Simulation summary

HI adsorbate on non-crystalline HfO₂ with an areal density of 6.7 OH groups per nm², coverage 0.84 per nm², intact; r2SCAN+rVV10 (remark: one small patch, and a learned potential made the glass; at best metastable, as a reacted form is lower in r2SCAN+rVV10); closest-contact distance between adsorbate I and surface Hf atoms not bonded to each other 3.85 Å; largest Δr(I–H) upon adsorption 0.010 Å